a 4-atom Au cluster on monolayer MoTe2, lowest form found, unreacted with the surface; HSE06+D3(BJ)//r2SCAN+rVV10 (remark: the same calculation in r2SCAN+rVV10 missed its lab check); binding energy per atom against isolated adatoms (positive if bound): 0.88 eV; binding energy per atom against free atoms (positive if bound): 2.26 eV; energy to split into adsorbed clusters of 2 and 2 atoms: 1.19 eV
a 5-atom Mg cluster on β-Si3N4(10-10) with 4.5 NH2 and 4.5 NH per nm², lowest form found, unreacted with the surface; r2SCAN+rVV10 (remark: this method missed its lab check); binding energy per atom against isolated adatoms (positive if bound): 0.54 eV; energy per atom relative to the bulk metal: 0.92 eV; binding energy per atom against free atoms (positive if bound): 0.90 eV; energy to split into adsorbed clusters of 3 and 2 atoms: 1.28 eV
Re_6 cluster on α-cristobalite SiO2(101) with 4.9 single silanols per nm², lowest total energy among the structures sampled, no cluster-surface reaction; r2SCAN+rVV10 (remark: this method missed its lab check; may include a change of the surface itself; rests on an intact structure that is metastable against reacting with the surface); binding energy per atom against isolated adatoms (positive if bound): 4.11 eV; energy to detach one atom as an isolated adatom: 7.42 eV; energy per atom relative to the bulk metal: 3.42 eV; binding energy per atom against free atoms (positive if bound): 4.54 eV; energy to split into adsorbed clusters of 4 and 2 atoms: 8.48 eV; energy to split into adsorbed clusters of 3 and 3 atoms: 9.79 eV
a 4-atom In cluster on Rh(111), lowest form found, unreacted with the surface; r2SCAN+rVV10 (remark: this method missed its lab check; the slab's magnetism may be an artefact); binding energy per atom against isolated adatoms (positive if bound): 0.09 eV; energy to detach one atom as an isolated adatom: 0.17 eV; binding energy per atom against free atoms (positive if bound): 3.81 eV; energy to split into adsorbed clusters of 2 and 2 atoms: 0.22 eV
3-atom indium cluster on the bare (110) surface of rutile TiO2, lowest total energy among the structures sampled, no cluster-surface reaction; r2SCAN+rVV10 (remark: this method missed its lab check; depends on the slab's thickness); binding energy per atom against isolated adatoms (positive if bound): -0.25 eV; energy to detach one atom as an isolated adatom: -0.40 eV; binding energy per atom against free atoms (positive if bound): 2.47 eV
a 6-atom Pd cluster on Ir(111), lowest form found, unreacted with the surface; RPBE (remark: the same calculation in r2SCAN+rVV10 missed its lab check; a larger cell may hold a lower, longer shape); binding energy per atom against isolated adatoms (positive if bound): 0.18 eV; energy to detach one atom as an isolated adatom: 0.31 eV; binding energy per atom against free atoms (positive if bound): 3.12 eV; energy to split into adsorbed clusters of 4 and 2 atoms: 0.49 eV; energy to split into adsorbed clusters of 3 and 3 atoms: 0.47 eV
Zn_5 on β-Mo2N-structured tetragonal W2N(001), bare surface, lowest total energy among the structures sampled, no cluster-surface reaction; RPBE (remark: the same calculation in r2SCAN+rVV10 missed its lab check; the surface is metastable, as it has a lower form); binding energy per atom against isolated adatoms (positive if bound): 0.09 eV; energy to detach one atom as an isolated adatom: 0.28 eV; energy per atom relative to the bulk metal: -0.42 eV; binding energy per atom against free atoms (positive if bound): 1.16 eV; energy to split into adsorbed clusters of 3 and 2 atoms: 1.01 eV
RuAl(110)-supported In_2 cluster (bare support), lowest total energy among the structures sampled, no cluster-surface reaction; GGA-PBEsol (remark: the same calculation in r2SCAN+rVV10 missed its lab check); binding energy per atom against isolated adatoms (positive if bound): 0.01 eV; energy to detach one atom as an isolated adatom: 0.02 eV; binding energy per atom against free atoms (positive if bound): 3.57 eV
Cu(111)-supported Re4 cluster, lowest total energy among the structures sampled, no cluster-surface reaction; r2SCAN+rVV10 (remark: this method missed its lab check); binding energy per atom against isolated adatoms (positive if bound): 2.25 eV; energy to detach one atom as an isolated adatom: 3.54 eV; energy per atom relative to the bulk metal: 2.58 eV; binding energy per atom against free atoms (positive if bound): 5.38 eV; energy to split into adsorbed clusters of 2 and 2 atoms: 4.17 eV
2-atom Rh nucleus on H-terminated Si(111) (1 H per top Si), putative global minimum, including any reaction with the surface; GGA-PBEsol (remark: the same calculation in r2SCAN+rVV10 missed its lab check; an atom lies within the surface; the lowest form lies wholly beneath the top layer; it reacts with the surface, and a lower structure may well be missing); binding energy per atom against isolated adatoms (positive if bound): 0.37 eV; energy per atom relative to the bulk metal: 0.42 eV
4-atom manganese cluster supported on monolayer HfS2 in the 1T phase, lowest total energy among the structures sampled, no cluster-surface reaction; HSE06+D3(BJ)//r2SCAN+rVV10 (remark: the same calculation in r2SCAN+rVV10 missed its lab check; the program warned about an electronic state; its magnetic state differs between methods); binding energy per atom against isolated adatoms (positive if bound): -0.06 eV; binding energy per atom against free atoms (positive if bound): 1.89 eV; energy to split into adsorbed clusters of 2 and 2 atoms: 0.45 eV
5-atom gold cluster supported on monolayer SnS2 in the 1T phase, lowest total energy among the structures sampled, no cluster-surface reaction; rev-vdW-DF2 (remark: the same calculation in r2SCAN+rVV10 missed its lab check; rests on an intact structure that is metastable against reacting with the surface); binding energy per atom against isolated adatoms (positive if bound): 0.75 eV; energy to detach one atom as an isolated adatom: 1.33 eV
ZrN(100)-supported Sb_3 cluster (bare support), lowest total energy among the structures sampled, no cluster-surface reaction; r2SCAN+rVV10 (remark: this method missed its lab check); binding energy per atom against isolated adatoms (positive if bound): -0.21 eV; binding energy per atom against free atoms (positive if bound): 3.28 eV
Ag(111)-supported Fe4 cluster, lowest total energy among the structures sampled, no cluster-surface reaction; r2SCAN+rVV10 (remark: this method missed its lab check); binding energy per atom against isolated adatoms (positive if bound): 0.76 eV; energy to detach one atom as an isolated adatom: 1.12 eV; energy per atom relative to the bulk metal: 1.70 eV; binding energy per atom against free atoms (positive if bound): 3.19 eV; energy to split into adsorbed clusters of 2 and 2 atoms: 2.16 eV
a 3-atom Sb cluster on monolayer MoSe2, lowest form found, unreacted with the surface; rev-vdW-DF2 (remark: the same calculation in r2SCAN+rVV10 missed its lab check; a much lower form may have been missed); binding energy per atom against isolated adatoms (positive if bound): 1.80 eV; energy to detach one atom as an isolated adatom: 2.36 eV; binding energy per atom against free atoms (positive if bound): 2.13 eV
3-atom Al cluster on bare CoSi2(111), ending in a Si-Co-Si trilayer, lowest total energy among the structures sampled, no cluster-surface reaction; RPBE (remark: the same calculation in r2SCAN+rVV10 missed its lab check); binding energy per atom against isolated adatoms (positive if bound): -0.42 eV; energy to detach one atom as an isolated adatom: -0.11 eV; energy per atom relative to the bulk metal: -0.23 eV; binding energy per atom against free atoms (positive if bound): 3.39 eV
6-atom Ir cluster on hydroxylated α-Al2O3(0001), with 15.3 bridging OH per nm², lowest total energy among the structures sampled, no cluster-surface reaction; rev-vdW-DF2 (remark: the same calculation in r2SCAN+rVV10 missed its lab check; the intact adatom is only metastable); binding energy per atom against isolated adatoms (positive if bound): 3.20 eV; energy to detach one atom as an isolated adatom: 4.86 eV
a 4-atom Mn cluster on bare GaAs(110), lowest form found, unreacted with the surface; HSE06+D3(BJ)//r2SCAN+rVV10 (remark: the same calculation in r2SCAN+rVV10 missed its lab check; may include a change of the surface itself; an atom lies within the surface; rests on an intact structure that is metastable against reacting with the surface; its magnetic state differs between methods); binding energy per atom against isolated adatoms (positive if bound): 0.11 eV; binding energy per atom against free atoms (positive if bound): 2.20 eV; energy to split into adsorbed clusters of 2 and 2 atoms: 0.54 eV
cluster of 2 nickel atoms on a (0001)-oriented 4H-SiC substrate passivated with one H per uppermost Si atom, putative global minimum, including any reaction with the surface; GGA-PBEsol (remark: the same calculation in r2SCAN+rVV10 missed its lab check; it reacts with the surface, and a lower structure may well be missing); binding energy per atom against isolated adatoms (positive if bound): 0.23 eV; energy per atom relative to the bulk metal: 1.25 eV; binding energy per atom against free atoms (positive if bound): 4.21 eV
clean distorted cubic TaN(100) surface with an adsorbed Sb_6 cluster, lowest total energy among the structures sampled, no cluster-surface reaction; RPBE (remark: the same calculation in r2SCAN+rVV10 missed its lab check; a cluster reacted with the surface in this method; a soft, vacancy-free slab, unlike the real crystal); binding energy per atom against isolated adatoms (positive if bound): 0.49 eV
a 2-atom Ti cluster on monolayer MoS2, lowest form found, unreacted with the surface; GGA-PBEsol (remark: the same calculation in r2SCAN+rVV10 missed its lab check; the intact adatom is only metastable; rests on an intact structure that is metastable against reacting with the surface); binding energy per atom against isolated adatoms (positive if bound): 0.59 eV; energy to detach one atom as an isolated adatom: 1.19 eV
TiC(100)-supported Re_5 cluster (bare support), lowest total energy among the structures sampled, no cluster-surface reaction; r2SCAN+rVV10 (remark: this method missed its lab check); binding energy per atom against isolated adatoms (positive if bound): 1.36 eV; energy to detach one atom as an isolated adatom: 0.99 eV; energy per atom relative to the bulk metal: 1.96 eV; binding energy per atom against free atoms (positive if bound): 6.00 eV; energy to split into adsorbed clusters of 3 and 2 atoms: 3.95 eV
ruthenium cluster (n = 2) on a bare monoclinic-phase WO3(001) substrate, lowest total energy among the structures sampled, no cluster-surface reaction; rev-vdW-DF2 (remark: the same calculation in r2SCAN+rVV10 missed its lab check; an atom lies within the surface); binding energy per atom against isolated adatoms (positive if bound): 0.75 eV; energy to detach one atom as an isolated adatom: 1.51 eV; energy per atom relative to the bulk metal: 2.81 eV; binding energy per atom against free atoms (positive if bound): 4.35 eV
a 4-atom Nb cluster on Pt(111), lowest form found, unreacted with the surface; r2SCAN+rVV10 (remark: this method missed its lab check; the program warned about an electronic state); binding energy per atom against isolated adatoms (positive if bound): -0.47 eV; energy to detach one atom as an isolated adatom: -0.44 eV; energy per atom relative to the bulk metal: 0.23 eV; binding energy per atom against free atoms (positive if bound): 6.53 eV; energy to split into adsorbed clusters of 2 and 2 atoms: -0.01 eV